Simulation summary

Q: What does MACE-MPA-0 (machine-learned potential) give for SrPbZr3O8 (Cm)?
A: The V/N is 16.2 Å³ per atom.

Task: estimate the PBEsol result for Y2InN (Cmcm).
Answer: V/N 19.8 Å³ per atom

Task: estimate the MACE-MPA-0 (machine-learned potential) result for Na2AgI2Cl (Immm).
Answer: V/N 30.0 Å³ per atom

Task: estimate the optB88-vdW result for PdBiTe (P213).
Answer: V/N 26.6 Å³ per atom

Task: estimate the PBEsol result for BeAg2SiTe4 (Fmm2).
Answer: V/N 27.4 Å³ per atom

Q: What does PBEsol give for Ba5Ag (P4/mmm)?
A: The V/N is 48.8 Å³ per atom.

Task: estimate the r2SCAN result for Sc5SiS5 (C2/m).
Answer: V/N 19.8 Å³ per atom

Task: estimate the rVV10 result for InGaSe2 (Pmma).
Answer: V/N 28.5 Å³ per atom

Q: What does PBEsol give for Y6As5Bi (C2/m)?
A: The V/N is 24.8 Å³ per atom.

Q: What does HSE03 give for MgBeSi2As4 (I-4)?
A: The V/N is 21.1 Å³ per atom.

Task: estimate the PET-OMat-S (machine-learned potential) result for CrB-type HfAl (Cmcm).
Answer: V/N 19.0 Å³ per atom

Q: What does r2SCAN give for Sc2CrC2 (C2/m)?
A: The V/N is 13.4 Å³ per atom.

Task: estimate the r2SCAN+rVV10 result for MnCoPd2Ni8 (I4mm).
Answer: V/N 11.5 Å³ per atom

Task: estimate the r2SCAN result for W2MoGe2Si4 (Fmm2).
Answer: V/N 14.0 Å³ per atom

Task: estimate the PBEsol result for SnZn2Sb2 (I4cm).
Answer: V/N 24.6 Å³ per atom

Task: estimate the PBEsol result for Pd6SnTe2 (I4mm).
Answer: V/N 18.4 Å³ per atom